Simulation summary

rev-vdW-DF2 predicts that a single Ir adatom on monolayer h-BN under 3% of biaxial tension (remark: the same calculation in r2SCAN+rVV10 missed its lab check on metal adatoms; functionals disagree on its spin) has an adatom adsorption energy, E_ads = E(slab+atom) − E(slab) − E(atom) of -1.527 eV.